dimerized Si0.5Ge0.5(100)-(2×1) with all dimer atoms singly capped by chlorine, etch step (*Si)GeCl3 → *SiCl + GeCl2(g) (GeCl2 leaving; once the site has reacted with 2 Cl2), at the Ge that starts bonded to Cl at 2.18, Cl at 2.18, Cl at 2.20, Cl at 2.77 and Si at 2.53 Å, whose 2.18 Å bond breaks, whose 2.53 Å bond breaks, 1.22 nm² cell by RPBE//r²SCAN+rVV10 (remark: not checked against measurements; includes the strain of a crowded layer; may include the relief of strain in an etched pit; one random arrangement of the alloy; other bonds change too) -> reaction energy (to the adsorbed products, before desorption) -1.59 eV
Si(001) with an overlayer of SiO2, O atom (bonded to 2 Si at 1.64 to 1.65 Å with an angle of 153°; 3.9 Å from the defect's centre; 0.3 Å into the Si from the interface) at a Si dangling bond (backed by three Si, a model of the Pb1 centre) with added S (charge 0; spin moment 1 μB; 0.3 Å into the Si from the interface) in a stack by PBEsol ΔSCF on HSE06 geometries (remark: atoms' shifts narrowly missed their lab check; one small model of the interface; the mean of any spin-split line; includes this model's interface dipole) -> core-level O 1s binding-energy shift (relative to the mean line inside the amorphous SiO2 without the defect) -1.35 eV
GaAs in #216, ordered alloy with Sn on 1 of 8 Ga sites, neutral Ga7SnAs8 supercell, space group F-43m, uniaxial tension along [111], all other stress components relaxed by HSE06 on r²SCAN geometries (remark: not checked against measurements; earlier instabilities weren't tested) -> ideal tensile strength (estimated at r2SCAN's peak strain) 11.0 GPa
fcc Pt, diffusion of platinum-site silver via platinum vacancies, path: the lowest for long-range travel by GGA-PBEsol (remark: a rival form or path lies close; this method missed its lab check) -> migration barrier at a hydrostatic volume change of -1.5% 1.378 eV, migration barrier at a hydrostatic volume change of +1.5% 1.247 eV, migration barrier at -2% biaxial strain in the (111) plane in the most favourable orientation 1.289 eV, migration barrier at +2% biaxial strain in the (111) plane in the most favourable orientation 1.204 eV, migration barrier at -1% strain under uniaxial stress along [100] in the most favourable orientation 1.260 eV, migration barrier at +1% strain under uniaxial stress along [100] in the most favourable orientation 1.216 eV
BiSbTe3 in #10, magnesium in an interstitial position (Mg_i), alloy with an ordered atomic arrangement by HSE06 + a hydrogenic model with r²SCAN's band mass (remark: an unsure finite-size correction; a lower state may be missing; spin-orbit coupling matters here, and is left out; this method missed its lab check) -> transition level above valence band (+2/+1) 0.63 eV, transition level below conduction band (+2/+1) 0.00 eV, transition level above valence band (+1/0) 0.63 eV, transition level below conduction band (+1/0) 0.00 eV
reaction Rh(acac)(CO)2* → Rh(CO)2* + acac* on Rh(211) precovered with 5.6 CH3 per nm², 1.78 nm² cell, acac: acetylacetonate by harmonic transition-state theory on r²SCAN+rVV10//rev-vdW-DF2 (remark: the same calculation in rev-vdW-DF2 missed its lab check on clean surfaces' barriers; the slab's lower magnetic state isn't used; may be too fast, as any rise to the separated fragments isn't counted) -> log10 of the forward rate constant in s⁻¹ (200 °C) 8.7, log10 of the forward rate constant in s⁻¹ (300 °C) 9.3, log10 of the forward rate constant in s⁻¹ (400 °C) 9.8, log10 of the reaction probability per collision from the gas (300 °C, if the layer doesn't block it) 0.0
baddeleyite-type HfO2, tantalum-on-hafnium substitution neighboring a lutetium-on-hafnium substitution (Ta_Hf–Lu_Hf), energetically preferred configuration in each charge state by r²SCAN (remark: its two charges lie on unlike sites or axes; not checked against measurements) -> transition level above valence band (0/-1) 4.07 eV, pressure coefficient of the transition level's height above the valence band (0/-1) 17 meV/GPa, pressure coefficient of the transition level's depth below the conduction band (0/-1) -12 meV/GPa
wurtzite GaN in #186, lithium in an interstitial position neighboring a scandium-on-gallium substitution (Li_i–Sc_Ga), charge +1, atom: Li with 3 N at 1.90 to 1.94 Å and 6 Ga at 2.29 to 2.42 Å, part of the defect by PBEsol ΔSCF on r²SCAN geometries (remark: such values missed their lab check, which had only other elements) -> core-level Li 1s binding-energy shift (relative to Li on Ga's site at charge -2) 3.47 eV
an extra Ti atom in hydrogenated amorphous silicon nitride (SiN:H) with 20% H, charge +1, mean over cells by r²SCAN (remark: not checked against measurements; the glass is a bond-switching model; charge or spin leaves the guest in some cells; a lower path may be missing) -> barrier to migrate 10 Å from its lowest site 3.49 eV
cation-codoped polar orthorhombic Hf0.5Zr0.5O2 containing Mg (6.25% of cation sites) and W (6.25% of cation sites), fully relaxed Hf14Zr14Mg2W2O64 supercell, one special quasi-random structure by r²SCAN+rVV10 -> mean Bader charge of Mg 1.77 e, mean Bader charge of Hf 2.73 e, mean Bader charge of Zr 2.69 e, mean Bader charge of W 3.14 e, mean Bader charge of O -1.34 e
Ga dangling bond (backed by two As and one O) with an added S near the Al2O3/cation-terminated In0.5Ga0.5As(001) interface, 0.4 Å below interface 1 on the In0.5Ga0.5As side, top Al2O3/cation-terminated In0.5Ga0.5As(001) interface by HSE (remark: one site in one model; the passivant also bonds to other atoms) -> net spin moment (charge state -1) 0.00 μB, length of the S atom's shortest bond, to Ga (charge state -1) 2.333 Å, intrinsic atomic orbital (IAO) charge of the S atom (charge state -1) -0.37 e
amorphous 2:3:1 indium-gallium-zinc oxide, O atom (bonded to 1 In and 2 Ga; 2.42 Å from the defect) at interstitial H (charge -1; as H on metal; nearest metals Zn at 1.7 Å, Ga at 2.0 Å, In at 2.2 Å, In at 2.3 Å and Zn at 2.9 Å) by LAK on r²SCAN geometries (remark: such values missed their lab check; a learned potential made the glass; usually not the lowest form at this charge) -> quadrupole coupling C_Q of ¹⁷O 4.32 MHz
substitution step from [Hf(OH)4(H2O)2] + C4H7NO4 to [Hf(C4H5NO4)(OH)2(H2O)3] + H2O in water, ligand, in any protonation state: iminodiacetate by ωB97M-V/SMD//B3LYP-D4 with no outer waters (remark: not checked against measurements, and ωB97M-V/SMD's mean absolute error on binding constants is 9.3 log units) -> log10 of the equilibrium constant at 25 °C 11.9, standard Gibbs energy of reaction at 25 °C -67.7 kJ/mol
clausthalite (PbSe), indium-on-lead substitution (In_Pb) by r²SCAN+rVV10 with HSE06 band edges (remark: this method missed its lab check) -> highest stable charge 1 e, lowest stable charge -1 e
C in #227, substitutional zirconium (Zr_C), charge -1, spin 1/2, about D2d symmetry, nucleus: Zr with 12 C at 1.93 to 2.60 Å, part of the defect and with the most spin by HSE -> net spin on the atom (in its Voronoi cell) 0.493 electrons, net s spin on the atom (in its PAW sphere) 0.036 electrons, net p spin on the atom (in its PAW sphere) -0.004 electrons, net d spin on the atom (in its PAW sphere) 0.401 electrons
amorphous 1:4:1 indium-gallium-zinc oxide, Ga atom (bonded to 4 O at 1.80 to 1.87 Å) (the lower in coupling of 2 such), quenched sample no. 6, free of defects by HSE06 on r²SCAN geometries (remark: such values missed their lab check; a learned potential made the glass; the sign means little, as η is near 1) -> quadrupole coupling C_Q of ⁷¹Ga 16.5 MHz
cluster of 4 Nb atoms on adsorbate-free tetragonal W2N(001) isostructural with β-Mo2N, unreacted with the surface by RPBE (remark: the same calculation in r2SCAN+rVV10 missed its lab check; rests on an intact structure that is metastable against reacting with the surface; the surface is metastable, as it has a lower form) -> energy of the heaped or upright form less the flat-lying form 2.29 eV
W(110) with half a monolayer of O adsorbed at three-fold hollows in a (2×1) pattern, surface O atom (bonded to 3 W, and to Ti of the adsorbate; 0.1 Å above the adsorbate-free surface's top heavy atom; one of 2 alike) beside the adsorbed product of the step Ti(NMe2)4 → Ti(NMe2)3* + NMe2*, adsorbed at a surface density of 0.88 × 10¹⁴ per cm² by r²SCAN on r²SCAN+rVV10 geometries (remark: the product may have lower forms) -> Bader charge of O (ground state) -1.22 e, Bader charge of O (with the core hole, counting its charge) -0.81 e, range of the initial-state O 1s shifts over the like atoms (highest less lowest) 0.30 eV
gas-phase ligand exchange WH2Cp2 + AlI3 → WHCp2I + AlHI2 by transition-state theory with Eckart tunneling on ωB97M-V//ωB97X-D3(BJ) (remark: not checked against measurements; the pair may be trapped as a complex) -> log10 of the rate constant in cm³ molecule⁻¹ s⁻¹ (100 °C, high-pressure limit) -20.7, log10 of the rate constant in cm³ molecule⁻¹ s⁻¹ (200 °C, high-pressure limit) -19.8, log10 of the rate constant in cm³ molecule⁻¹ s⁻¹ (300 °C, high-pressure limit) -19.1, log10 of the rate constant in cm³ molecule⁻¹ s⁻¹ (400 °C, high-pressure limit) -18.7
clean Al(111) surface, surface Al atom (bonded to 2 Al, and to 2 C and 2 Co of the adsorbate; 1.8 Å above the adsorbate-free surface's top heavy atom) beside reacted dicobalt hexacarbonyl tert-butylacetylene (rearranged), adsorbed at a surface density of 0.91 × 10¹⁴ per cm² by RPBE ΔSCF on r²SCAN+rVV10 geometries (remark: its lab check passed, but had no case like this; other products may be lower) -> core-level Al 2p3/2 binding energy (from the Fermi level, calibrated to one measured line) 72.99 eV, core-level Al 2p3/2 binding-energy shift (relative to the substrate's own line) 0.35 eV
cleavage of the In–As bond by aqueous OH⁻ in the In(OH)2(H2O)-AsH2 cluster model of InAs, 4 additional explicit waters, 1 M etchant, alternative (not the lowest) path, hydrolysis by PBE0-D3(BJ)/SMD//B3LYP-D4 (remark: this method missed its lab check; the metal has fewer neighbors than in many solids, so may react far more easily than its film; the metal may hold too few waters; ωB97M-V's barriers on metals are below measured ones) -> Gibbs energy barrier at 25 °C (largest rise from the reactants or any minimum reached first) 122.0 kJ/mol
aqueous conversion of [Ce(C8H4O4)(H2O)8]⁺ (tricapped trigonal prismatic, doublet, ligand bound by 1 carboxyl O) to [Ce(C8H4O4)(H2O)7]⁺ (square antiprismatic, doublet, ligand bound by 1 carboxyl O), balanced by liquid water; ligand, in any protonation state: phthalate by PBE0-D3(BJ)/SMD//B3LYP-D4 with no outer waters (remark: not checked against measurements) -> standard Gibbs energy change at 25 °C -9.5 kJ/mol
wurtzite AlN, titanium-on-aluminum substitution neighboring a carbon-on-nitrogen substitution (Ti_Al–C_N), charge -1, spin 1/2, about Cs symmetry, nucleus: C with 3 Al at 1.89 to 1.92 Å and 1 Ti at 1.93 Å, part of the defect, 1.93 Å from the atom with the most spin by HSE -> principal ¹³C hyperfine value (smallest in size) -9.31 MHz, principal ¹³C hyperfine value (middle in size) -13.1 MHz, principal ¹³C hyperfine value (largest in size) -13.5 MHz, core-polarization part of the isotropic ¹³C hyperfine coupling 3.57 MHz
fluorinated monoclinic ZrO2(-111), with 18.0 F per nm², reaction Zr* + F* + H(Me2amd)(g) → Zr(Me2amd)* + HF(g) (Me2amd = N,N'-dimethylacetamidinate) at a top Zr atom (originally bonded to 6 F; already out on the surface, 6.4 Å from its lattice site), in a rebuilt form of the surface, 1.33 nm² cell by HSE06-D3(BJ)//r²SCAN+rVV10 (remark: not checked against measurements; includes a rearrangement of the surface; the surface has many rebuilt forms, and lower ones may exist; the surface is metastable, as it has a lower form) -> reaction energy of the ligand's uptake -0.34 eV
the gas-phase reaction Ru(C2H5)Cp(CO)2 + Si(NH2)(OSiH3)3 → Ru(NHSi(OSiH3)3)Cp(CO)2 + C2H6, second reactant: a molecular model of an amino group on oxide; surface modeled: silicon oxynitride by ωB97M-V//ωB97X-D3(BJ) (remark: not checked against measurements) -> reaction enthalpy at 298 K -12.1 kJ/mol, Gibbs energy of reaction at 100 °C and 1 bar 10.6 kJ/mol, Gibbs energy of reaction at 200 °C and 1 bar 17.4 kJ/mol, Gibbs energy of reaction at 300 °C and 1 bar 24.3 kJ/mol, Gibbs energy of reaction at 400 °C and 1 bar 31.3 kJ/mol
bare Ge(100), with buckled dimers (p(2×2)), F atom (bonded to W, and to Ge of the surface) of intact adsorbed WF6, coverage 0.78 per nm² by r²SCAN on r²SCAN+rVV10 geometries (remark: partly dissociated, with a bond stretched by over 18%) -> Bader charge of F (ground state) -0.71 e, Bader charge of F (with the core hole, counting its charge) -0.04 e, adsorbate's gain of Bader electrons with the core hole (which overstates the charge transfer) 0.29
amorphous In-Zn oxide (In:Zn = 5:1), In atom (bonded to 6 O at 2.10 to 2.22 Å), defect-free, quenched sample 3 by r²SCAN (remark: such values missed their lab check, which had only other elements; a learned potential made the glass) -> quadrupole coupling C_Q of ¹¹⁵In -148 MHz, field-gradient asymmetry η 0.23
reaction SiCl* → Cl* + Si* on Si-terminated tetragonal WSi2(112) precovered with 12.1 O per nm², periodic surface cell of 1.24 square nanometres by harmonic transition-state theory on optB88-vdW//rev-vdW-DF2 (remark: the same calculation in rev-vdW-DF2 missed its lab check on clean surfaces' barriers; the surface itself rearranges; the layer rearranges into a higher form than its reference, and a lower one may exist; an adsorbed state may be short-lived; the barrier may be far too high, as the path may not begin at the reactant's lowest pose; the saddle has no imaginary mode on a rigid slab; may include a further rebuilding of the surface) -> log10 of the forward rate constant in s⁻¹ (200 °C) 8.8, log10 of the forward rate constant in s⁻¹ (300 °C) 9.4, log10 of the forward rate constant in s⁻¹ (400 °C) 9.9
gaseous SnMe3(CH2tBu), name: trimethyl(neopentyl)tin by binary-encounter-Bethe (BEB) theory on Hartree-Fock orbitals with an ωB97M-V threshold (remark: this method missed its lab check) -> peak total electron-impact ionization cross section 26.0 Å²
a-InGaZnO4 surface at a coverage of 6.9 OH/nm², band of the O-H stretch of hydrogen-bonded OH bonded to Ga and In (one mode per cell) at the reacting site after the step O-MoO2Cl* + H2O → O-MoO2(OH)* + HCl (earlier: MoO2Cl2 binds at O-H and loses Cl as HCl), slab model with a cell area of 1.2 nm² by GGA-PBEsol (remark: one small patch, and a learned potential made the glass; the product may have lower forms) -> mean length of the stretching bonds 0.988 Å
bare CoSi2(111), ending in a Si-Co-Si trilayer, ordered monolayer of the thiol C4H10S (R-SH → RS* + ½ H2, R = butyl) by r²SCAN+rVV10 on rev-vdW-DF2 geometries (remark: this kind of calculation missed its lab check) -> packing density with the lowest energy per molecule (out of 3.28, 4.1 and 5.47) 3.28 molecules/nm²
the reaction CH3I* → CH3* + I* on Al/Cu-terminated θ-CuAl2(101) by r²SCAN+rVV10//rev-vdW-DF2 (remark: the same calculation in rev-vdW-DF2 missed its lab check) -> activation barrier from the adsorbed reactant 0.58 eV, energy of the transition state relative to the gas-phase reactant 0.15 eV